Crystal & Symmetry & Method & Result \\
\hline
rhombohedral CaGeSi & #166 & DFT (r2SCAN) & L* 73; CIE a* -1; yellowness (b*) -5; CIELAB chroma C* 6 \\
orthorhombic Ir5La2Ni5 & #47 & DFT (r2SCAN) & average partial charge on lanthanum by Bader partitioning 1.63 e; average partial charge on nickel by Bader partitioning -0.01 e; average partial charge on iridium by Bader partitioning -0.64 e \\
tetragonal Ag6AlSb & #123 & DFT (r2SCAN) & unscreened Drude plasma energy 6.22 eV; lowest unscreened intraband plasma energy over electric-field directions 5.20 eV; plasmonic figure of merit −ε′/ε″ at 633 nm 1.1; total solar absorptance of an opaque surface 26 %; visible light transmittance of a 10 nm film 32 %; hyperbolic window width 0.00 eV \\
rhombohedral Ag2BiCl6K & #146 & hybrid DFT (HSE06) & calculated lowest direct bandgap 4.01 eV; calculated E_g (with SOC) 2.99 eV; calculated SOC-corrected minimum direct gap 3.03 eV \\
hexagonal In2Mg4PtRh & #187 & DFT (r2SCAN) & unscreened Drude plasma energy 5.68 eV; lowest unscreened intraband plasma energy over electric-field directions 4.43 eV; ħω of the lowest plasmon 12.98 eV; plasmonic figure of merit −ε′/ε″ at 633 nm 0.13; total solar absorptance of an opaque surface 37 %; visible light transmittance of a 10 nm film 31 % \\
triclinic C18H12N2O4 & #2 & DFT (r2SCAN) & r2SCAN gap without SOC 3.49 eV \\
Mg2RhIr & Fm-3m & DFT (r2SCAN) & number of 4d electrons per rhodium atom in filled states 8.8; centre of gravity of the occupied Rh 4d states with respect to the Fermi energy -1.75 eV; number of 5d electrons per iridium atom in filled states 8.6; centre of gravity of the occupied Ir 5d states with respect to the Fermi energy -1.85 eV \\
orthorhombic Al4GaTi & #36 & DFT (r2SCAN) & unscreened Drude plasma energy 3.89 eV; lowest unscreened intraband plasma energy over electric-field directions 3.40 eV; ħω of the lowest plasmon 16.20 eV; plasmonic figure of merit −ε′/ε″ at 633 nm 0.06; total solar absorptance of an opaque surface 33 %; visible light transmittance of a 10 nm film 12 % \\